DFT results

We ran rev-vdW-DF2 on r2SCAN+rVV10 geometries on one N2 molecule in GeSe2 (amorphous) (at one cell's bottleneck, in a ring of 10 Ge and 10 Se atoms, centred 2.47 Å from the nearest atom of the undisturbed glass, closest contact N to Se 2.96 Å) (remark: not checked against measurements; a learned potential made the glass; the top is approximate, as no saddle converged) and found that its energy barrier for permeation from the gas phase to the highest saddle point on the most favourable path through the glass is 0.40 eV and its diffusion barrier (highest point on the lowest-barrier path through the glass, relative to the lowest-energy site) is 0.59 eV.

We ran r2SCAN on r2SCAN+rVV10 geometries on one CH4 molecule in As2Se3 (amorphous) (at the migration bottleneck of one glass model, centred 2.14 Å from the nearest atom before gas insertion, tightest contact 2.55 Å from guest H to host As) (remark: not checked against measurements; a learned potential made the glass; one of the path's saddles is unconfirmed, so the barrier may be too low; a lower path may be missing) and found that its energy barrier for permeation from the gas phase to the highest saddle point on the most favourable path through the glass is 1.17 eV and its diffusion barrier (highest point on the lowest-barrier path through the glass, relative to the lowest-energy site) is 1.15 eV.